[r2SCAN] Zr3Au2In (P4/mmm), Hf at the Zr position (HfZr) (next to 4 Au, 4 In and 4 Zr), on 1 of 12 sublattice sites: DOS within ~0.4 eV of EF = 0.851 states/eV per atom
[HISS] FrAgSnCl2F4 (C2) (remark: doubtful): harmonic average of the effective mass of holes over crystal directions = 5.469 mₑ
[PBEsol] LuAg4(101) surface (I4/m), 10.5-Å-thick slab: γ_surf = 1.49 J m⁻²
[HSE06] CaZn(110) surface (Pm-3m), 10.2-Å-thick slab (remark: doubtful: it includes the strain energy of another functional's geometry): γ_surf = 0.68 J m⁻²